{"compound": "Ni4Co", "space_group": "I4/m, #87", "method": "LDA", "magnetization M [μB/atom]": 0.80}